Calculated properties

[r2SCAN] orthorhombic CaCuGe [No. 62]: modulus of rigidity (G) = 45.8 GPa, Young modulus = 112 GPa, Poisson coefficient = 0.23, crystallographic density Dx = 5.13 g/cm3, bulk modulus = 67.0 GPa, universal elastic anisotropy (AU) = 0.31
[r²SCAN+rVV10] monoclinic C₃I₂O₃Os [No. 12]: modulus of rigidity (G) = 6.0 GPa, Young modulus = 15.2 GPa, Poisson coefficient = 0.26, crystallographic density Dx = 4.55 g/cm3, bulk modulus = 10.6 GPa, universal elastic anisotropy (AU) = 0.87
[r2SCAN] tetragonal Fe₂GePt [No. 123]: modulus of rigidity (G) = 47.1 GPa, Young modulus = 129 GPa, Poisson coefficient = 0.37, crystallographic density Dx = 11.6 g/cm3, bulk modulus = 170 GPa, universal elastic anisotropy (AU) = 1.8
[r2SCAN] orthorhombic AlRh₂Y₆ [No. 71]: modulus of rigidity (G) = 30.2 GPa, Young modulus = 78.5 GPa, Poisson coefficient = 0.30, crystallographic density Dx = 5.50 g/cm3, bulk modulus = 65.2 GPa, universal elastic anisotropy (AU) = 0.09
[r2SCAN] hexagonal Ag₄BaIn₆ [No. 187]: modulus of rigidity (G) = 19.8 GPa, Young modulus = 53.2 GPa, Poisson coefficient = 0.34, crystallographic density Dx = 7.93 g/cm3, bulk modulus = 57.0 GPa, universal elastic anisotropy (AU) = 0.13
[r2SCAN] rhombohedral BNi₆SiY₂ [No. 166]: modulus of rigidity (G) = 50.3 GPa, Young modulus = 136 GPa, Poisson coefficient = 0.35, crystallographic density Dx = 6.85 g/cm3, bulk modulus = 151 GPa, universal elastic anisotropy (AU) = 1.2
[r2SCAN] orthorhombic AsSeTb [No. 62]: modulus of rigidity (G) = 53.4 GPa, Young modulus = 131 GPa, Poisson coefficient = 0.23, crystallographic density Dx = 7.69 g/cm3, bulk modulus = 80.3 GPa, universal elastic anisotropy (AU) = 0.37
[r2SCAN] tetragonal NiPtRhV [No. 119]: modulus of rigidity (G) = 124 GPa, Young modulus = 318 GPa, Poisson coefficient = 0.28, crystallographic density Dx = 12.9 g/cm3, bulk modulus = 247 GPa, universal elastic anisotropy (AU) = 0.62
[r²SCAN+rVV10] C8H18N10S2 [P-1]: modulus of rigidity (G) = 5.7 GPa, Young modulus = 15.4 GPa, Poisson coefficient = 0.35, crystallographic density Dx = 1.55 g/cm3, bulk modulus = 16.1 GPa, universal elastic anisotropy (AU) = 1.5
[r2SCAN] monoclinic AlPd₈V₂ [No. 12]: modulus of rigidity (G) = 58.9 GPa, Young modulus = 159 GPa, Poisson coefficient = 0.35, crystallographic density Dx = 10.1 g/cm3, bulk modulus = 175 GPa, universal elastic anisotropy (AU) = 1.3
[r2SCAN] monoclinic Ga₃Si₂Y₂ [No. 12]: modulus of rigidity (G) = 58.1 GPa, Young modulus = 141 GPa, Poisson coefficient = 0.21, crystallographic density Dx = 5.49 g/cm3, bulk modulus = 81.7 GPa, universal elastic anisotropy (AU) = 0.24
[r2SCAN] trigonal K₄O₁₂Zr₅ [No. 164]: modulus of rigidity (G) = 59.9 GPa, Young modulus = 157 GPa, Poisson coefficient = 0.31, crystallographic density Dx = 4.34 g/cm3, bulk modulus = 139 GPa, universal elastic anisotropy (AU) = 0.57